| Crystal | Case | Method | Longest C-Si bond length in the adsorbate [Å] | Intramolecular Cu–O bond length of the adsorbed species [Å] | Longest O-C bond length in the adsorbate [Å] | Longest C-F bond length in the adsorbate [Å] |
|---|---|---|---|---|---|---|
| Cu(hfac)(vtms) adsorbed on Al/Cu-terminated η2-CuAl(001) (axes b < c < a) | hfac: hexafluoroacetylacetonate, vtms: vinyltrimethylsilane, SiC5H12 | rev-vdW-DF2 | 1.91 | 2.14 | 1.41 | 1.37 |